Computed values

## monoclinic HfO2(-111) with hydroxyl coverages of 2.3 OH/nm² (terminal) and 2.3 OH/nm² (bridging), reaction O-H* + SiMe3(OMe) → O-SiMe3* + MeOH (first ligand exchange), periodic surface cell, 1.31 nm²
RPBE//r2SCAN+rVV10 results
remark: not checked against measurements
reactant adsorption energy (negative if bound): 0.31 eV
net reaction energy including product desorption, from separated reactants to separated products: 0.33 eV
reaction energy at the most stable site found, from separated reactants to separated products: 0.22 eV
reaction energy from separated reactants to adsorbed products, before desorption: 0.05 eV
product desorption energy: 0.28 eV

## Ru (10-10), bare, reaction aniline → NHPh* + H* (by N-H scission), simulation cell cross-section 0.92 nm²
optB88-vdW//r2SCAN+rVV10 results
remark: r2SCAN+rVV10 missed its lab check on barriers; its electronic state is in doubt; r2SCAN+rVV10's magnetism here may be an artefact
surface reaction barrier starting from the adsorbed state: 0.89 eV
transition-state energy relative to the separated reactants: -1.72 eV

## single Mo adatom on W(110) with Sb in a quarter of its top layer
r2SCAN+rVV10 results
remark: not checked against measurements; the adatom is metastable, as it's lower once it enters or rearranges the surface; it may sink or react before it hops; the added element's arrangement is assumed
lowest hopping diffusion barrier: 1.013 eV
energy barrier for the exchange mechanism with a surface atom: 0.244 eV

## an isolated pair of neutral Ti and Tc atoms, lowest electronic state found, head-on collision, by centre-of-mass energy
scalar-relativistic PBE0 results
remark: not checked against measurements
internuclear separation at closest approach for E = 1000 eV: 0.583 Å
internuclear separation at closest approach for E = 3000 eV: 0.4016 Å

## amorphous SiO2 with 4.1 OH/nm², band of the N-C stretch of CH3 bonded to N (mixed with the C-C stretch of CH3 bonded to C; the lower in wavenumber of 2 such; 2 modes per cell) at the reacting site before the step O-H* + O-Hf(NEtMe)3* → (O)2Hf(NEtMe)2* + HNEtMe (earlier: Hf(NEtMe)4 binds at O-H and loses NEtMe as HNEtMe), supercell cross-section 1.5 nm²
DFT (PBEsol) results
remark: such values missed their lab check in r2SCAN+rVV10; one small patch, and a learned potential made the glass
mean harmonic wavenumber weighted by IR intensity: 998 cm⁻¹

## NiSi(111), Ni/Si-terminated: cyclo[C(CH2CH3)CH2CH2CH2CH2]* → cyclo[C(CH2CH3)CH2CH2CH2CH]* + H*
optB88-vdW//rev-vdW-DF2 results
remark: not checked against measurements
surface reaction energy ΔE, each adsorbate in its own cell: -0.37 eV

## reaction cyclo[C(CH3)CH2CH2CHCH]* → MeCpH* + H* on Sc/Si-terminated ScSi(010) (axes c < a < b), MeCpH: 1-methylcyclopentadiene
r2SCAN+rVV10//rev-vdW-DF2 results
remark: not checked against measurements; the program warned about an electronic state
surface reaction energy ΔE, each adsorbate in its own cell: 0.08 eV

## interstitial H in amorphous In-Ga oxide (In:Ga = 2:1), 180-atom sample no. 4
r2SCAN meta-GGA results
remark: a learned potential made the glass; not checked against measurements; the RPA puts such levels lower in energy
position of the (+1/-1) defect level below the bottom of the conduction band (energetically most favourable site for each charge, hydride centres only at -1): -1.08 eV

## the gas-phase dissociative ionization e⁻ + SiCl3(OPh) → SiCl2(OPh) + Cl⁺ + 2 e⁻
r2SCAN-D4//ωB97X-D3(BJ) results
remark: not checked against measurements
reaction threshold energy from thermochemistry at 0 K: 17.70 eV

## Si(110), with one H on each top Si atom, etch step (*Si)(*SiH)2SiF + F2(g) → (*Si)(*SiH)SiF2 + *SiHF (F2 breaking the Si-Si chain bond), 1.25 nm² cell
HSE06-D3(BJ)//r2SCAN+rVV10 results
remark: not checked against measurements; the molecule's second half may instead land elsewhere or escape
reaction energy from separated reactants to product: -6.82 eV

## gas-phase reaction SiCl4 + HCOOH → SiCl3OCHO + HCl
r2SCAN-D4//ωB97X-D3(BJ) results
reaction enthalpy ΔH_r (298 K): 3.7 kJ mol⁻¹

## initially bare Pd(111), after adsorbing 7.6 H per nm², 0.79 nm² cell
r2SCAN+rVV10 results
remark: its electronic state is in doubt; r2SCAN+rVV10's magnetism here may be an artefact
Q_Bader (mean, before modification) of surface Pd that ends up bonded to 1 added H: -0.04 e
⟨q_Bader⟩ after modification, surface Pd coordinated by 1 added H: 0.01 e
pre-modification average Pd–Pd back-bond distance (bonds that remain unbroken) at surface Pd sites that bind 1 added H: 2.754 Å
final mean length of surviving Pd–Pd back bonds at surface Pd coordinated by 1 added H: 2.751 Å

## Ge-substituted anatase TiO2 (2 Ge on Ti sites per 8 formula units), one special quasirandom structure, stress-free, space group C2/m, axes of the ideal anatase cell ordered a ≤ b
PBEsol on r2SCAN+rVV10 geometries results
remark: not checked against measurements
average a-axis dynamical effective charge of titanium: 6.02 e
bb component of the Born effective charge tensor averaged over Ti sites: 6.08 e
mean cc component of the Born effective charge tensor of Ti: 5.45 e
average a-axis dynamical effective charge of germanium: 4.94 e
bb component of the Born effective charge tensor averaged over Ge sites: 4.97 e
mean cc component of the Born effective charge tensor of Ge: 4.65 e

## amorphous In-Ga mixed oxide with a molar In-to-Ga ratio of 1:2, O atom (bonded to 2 In and 2 Ga; 3.32 Å from the defect) at an O vacancy (charge +2; the missing O was bonded to 1 In and 2 Ga; nearest metals Ga at 2.1 Å, In at 2.1 Å, Ga at 2.2 Å, Ga at 2.6 Å and Ga at 3.4 Å)
HSE06 on r2SCAN geometries results
remark: such values missed their lab check; a learned potential made the glass; includes a lasting rearrangement of the glass
C_Q(¹⁷O): -3.66 MHz

## gas-phase reaction AlH2(NH2) → AlH2 + NH2
PBE0-D3(BJ) results
remark: not checked against measurements
bond-breaking enthalpy at 298 K: 438.8 kJ mol⁻¹
reaction entropy at 298 K and 1 bar: 157 J/(mol K)

## pristine (0001) face of the α polymorph of Al2O3, ordered monolayer of the carboxylic acid C3H6O2 (R-COOH → RCOO* + H*, R = ethyl, H* on a surface anion)
rev-vdW-DF2 results
remark: not checked against measurements; a small difference, which magnifies errors; at one density or more, a surface atom has sunk, which raises the work function, and another form may be as low
differential reaction energy per molecule from 2.56 to 3.41 molecules/nm² (negative = favorable): -2.6 eV
differential reaction energy per molecule from 3.41 to 5.11 molecules/nm² (negative = favorable): -2.1 eV